## TlCrRuO6 (P312)
hybrid DFT (HSE06) results
calculated bandgap energy: 1.75 eV

## Li2CuHfO4 (I-4m2)
hybrid DFT (HSE06) results
calculated bandgap energy: 2.91 eV